First-principles data

compound & symmetry & method & result \\
\hline
MgHfN2 & I41/amd & r2SCAN meta-GGA & average volume per atom 11 Å3/atom \\
TiMnIr2 & Fm-3m & r2SCAN meta-GGA & mass per unit volume 13.97 g/cc; energy relative to the most stable decomposition products -54 meV atom⁻¹; cohesive energy E_c 6.32 eV/atom; density of states at the Fermi energy 0.12 per eV per atom \\
Y(CO₃)(OH)·H₂O & P2₁, no. 4 & HSE06 hybrid DFT & calculated VBM–CBM gap 7.2 eV \\
OsGaSr₂O₆ & P4/mmm, no. 123 & HSE06 hybrid DFT & largest local moment 1.31 μB; volume magnetization μ_0M 0.00 T; energy of the lowest non-ferromagnetic order relative to the ferromagnetic state -167 meV per magnetic atom \\